Computed values

Crystal; Space group; Functional; Result
CuLaO3; #227; r2SCAN+U; magnetization M 0.00 μB/atom
As4BaCa3Ti(100); #218; r2SCAN; surface energy 0.65 J/m²
Y3InN4; P63/mmc; r2SCAN; calculated E_gap 0.82 eV
TiAg5Hg; Pmma; r2SCAN; formation energy per atom -0.01 eV per atom